Computed values

Q: What does r²SCAN give for full-Heusler Ru2VSi?
A: The volume is 12.9 Å³ per atom.

Measurements on Pd2MnSn (Fm-3m) find a saturation moment per atom of 1.05 μB (ground state).
Q: What does vdW-DF3-opt2 give for cubic Pd-Mn-Sn compound Pd2MnSn [Fm-3m, #225]?
A: The net magnetic moment is 1.03 μB per atom.

As measured, TiNi3 (P63/mmc) has a = 5.109, c = 8.299 Å (η (hexagonal)).
Q: What does BEEF-vdW give for eta-TiNi3 [P63/mmc]?
A: The lattice constant a is 5.129 Å and the lattice constant c is 8.381 Å.

Task: estimate the r²SCAN result for A15 triniobium germanide.
Answer: formation energy -0.33 eV per atom